DFT results

With r2SCAN+U, we obtain for Bi7Ni3GaSiO24 (space group P2/c) (remark: the magnetic order is undecided) a largest site-resolved magnetic moment of 1.68 Bohr magnetons, a volume magnetization μ0M of 0.00 T, an absolute value of the spin polarization at EF of 0.00 % and a FM stabilisation energy against the most favourable competing order of -5 meV per magnetic atom. Calculations on Sc₂SiSe (space group Cmcm) with r2SCAN meta-GGA yield a magnetization M of 0.00 μB per atom. With r2SCAN meta-GGA, we obtain for Hg₃Os₄Zr₃Hf₃H (space group Imm2) (no spin) a formation energy per atom of -0.44 eV atom⁻¹. With r2SCAN meta-GGA, we obtain for Ru₄Cu₃O₁₂ (space group Im3̄) a ρ of 6.61 g/cm^3, a formation energy with respect to competing phases of -6 meV atom⁻¹, a cohesive energy of 4.75 eV atom⁻¹ and a Fermi-level density of states of 0.25 per eV per atom. With r2SCAN meta-GGA, we obtain for Hf₅Mg₂B₈ (space group P3̄m1) a ρ of 9.20 g/cm^3, a cohesive energy of 6.49 eV atom⁻¹ and a Fermi-level density of states of 0.166 per eV per atom. With r2SCAN+U, we obtain for Pt₅Ni₂O₁₂ (space group P2/m) a B0 of 89 GPa. Calculations on Hf₃Ge (space group I4̄) with r2SCAN meta-GGA yield a ρ of 12.46 g/cm^3, a formation energy with respect to competing phases of 23 meV atom⁻¹, a cohesive energy of 6.31 eV atom⁻¹ and a Fermi-level density of states of 0.78 per eV per atom. With r2SCAN meta-GGA, we obtain for Ba2AgRuO6 (space group Pmc21) a ρ of 6.77 g/cm^3, a cohesive energy of 4.75 eV atom⁻¹ and a Fermi-level density of states of 0.278 per eV per atom.